Calculated properties

With DFT-r2SCAN, we obtain for a neutral Mo vacancy in SmMoO4Cl in C2/m (Mo-rich) a ΔE_f of 11.73 eV.

With r2SCAN with HSE06 band edges, we obtain for the F_O defect in ferroelectric orthorhombic HfO2 (site at 0.13 0.43 0.36, multiplicity 4, Wyckoff letter a) a (0/1+) level relative to the valence band maximum of 5.41 eV and a (0/1+) level's depth below the conduction band minimum of 0.68 eV.